{"compound": "alpha-quartz SiO2", "system": "N–Ge defect pair (N(O)–Ge(Si)), charge +1, spin 1, about C1 symmetry, nucleus: O with 1 Si at 1.63 Å and 1 Ge at 1.71 Å, 2.7 Å from the atom with the most spin", "method": "r2SCAN on HSE06 geometries", "quadrupole coupling eQVzz/h of ¹⁷O [MHz]": -6.39, "net spin on the atom (in its Voronoi cell) [electrons]": 0.040}
{"compound": "m-HfO2", "system": "Ru in an interstitial position, charge +1, spin 1/2, about Ci symmetry, nucleus: O with 1 Ru at 2.06 Å and 3 Hf at 2.10 to 2.20 Å, 2.06 Å from the atom with the most spin, mean of 2 alike", "method": "r2SCAN on HSE06 geometries", "quadrupole coupling eQVzz/h of ¹⁷O [MHz]": -3.20, "net spin on the atom (in its Voronoi cell) [electrons]": 0.013}